r2SCAN+rVV10 predicts that I41/amd ZrSiO4(110) on P63/mmc LiO(10-12) has a separation work of 1.70 J/m^2, a d_min (film–substrate) of 1.77 Å and a potential step due to the interface dipole of 1.50 eV. r2SCAN+rVV10 with HSE06 band edges gives ML platinum diselenide supported on iridium (100) (remark: this method failed a lab check: a barrier's change between two contacts, against spectra) a barrier height Φ_Bn of 1.12 eV and a barrier height Φ_Bp of 0.618 eV. r2SCAN+rVV10 with HSE06 band edges predicts that a vertical hafnium disulfide/gallium(II) sulfide heterostructure of monolayers (remark: this method failed a lab check: barrier for holes) has a valence-band offset (GaS minus HfS2) of 0.0489 eV. r2SCAN+rVV10 with HSE06 band edges predicts that hexagonal Ti2InN (0001)/cubic boron arsenide (110) (remark: this method failed a lab check: a barrier's change between two metals on one substrate) has a barrier height Φ_Bn of 1.12 eV and a barrier height Φ_Bp of 0.637 eV. a dielectric-dependent hybrid with spin–orbit coupling gives a lanthanum scandate/potassium niobate heterostructure, strained to GdScO3 (001) a valence-band offset (LaScO3 minus KNbO3) of -0.00293 eV, a computed E_g(LaScO3) of 6.21 eV and a computed E_g(KNbO3) of 2.93 eV. r²SCAN predicts that alpha-zinc molybdate has a total magnetic moment per atom of 0.00 μB/atom. r2SCAN+rVV10 with HSE06 band edges predicts that a vertical hafnium nitride bromide/WSi2N4 heterostructure of monolayers (remark: this method failed a lab check: barrier for holes) has a valence-band offset (WSi2N4 minus HfNBr) of 1.33 eV. r2SCAN+rVV10 gives fcc gold (111)/rhombohedral Ba2BiSbO6 (10-11) a d_min (film–substrate) of 2.21 Å and a potential step due to the interface dipole of 1.70 eV. r2SCAN+rVV10 predicts that orthorhombic copper monotelluride (001)/orthorhombic Bi2GeO5 (100), fit 2 (remark: this method failed a lab check: work of separation) has a separation work of 0.292 J/m^2. r2SCAN+rVV10 with HSE06 band edges gives Fd-3m Si(111) on P21/m PbTi3O7(001) a valence-band offset (Si minus PbTi3O7) of 2.41 eV and a conduction-band offset (Si minus PbTi3O7) of 0.244 eV. r2SCAN+rVV10 predicts that rhombohedral aluminum carbide (0001)/cubic germanium (100) has a d_min (film–substrate) of 2.23 Å and a potential step due to the interface dipole of -1.11 eV. r2SCAN+rVV10 gives cubic scandium antimonide (100)/B2 HoMg (100) a separation work of 1.77 J/m^2, a d_min (film–substrate) of 2.92 Å and a Φ(ScSb) − Φ(HoMg) of 1.27 eV. a dielectric-dependent hybrid with spin–orbit coupling predicts that β-AlGaO3/β-Al1.5Ga0.5O3 on β-Al0.75Ga1.25O3(−201) has a conduction-band offset (β-Al1.5Ga0.5O3 minus β-AlGaO3) of 0.386 eV, a computed E_g(β-AlGaO3) of 6.28 eV and a computed E_g(β-Al1.5Ga0.5O3) of 6.86 eV. r2SCAN+rVV10 with HSE06 band edges gives a hexagonal YCuO2 (10-10)/rhombohedral NaHoS2 (0001) stack (remark: 4f levels left out) a valence-band offset (YCuO2 minus NaHoS2) of -1.29 eV and a conduction-band offset (YCuO2 minus NaHoS2) of -0.469 eV. r2SCAN with hybrid band edges predicts that the a-Ti0.8Nb0.2O2.1/4H-SiC heterojunction (remark: a learned potential made the glass) has a valence band offset (VBO, hole barrier) of 1.86 eV. r²SCAN predicts that a (012)-oriented Ti4GeSi7 surface (space group I212121, No. 24) has a WF of 4.29 eV.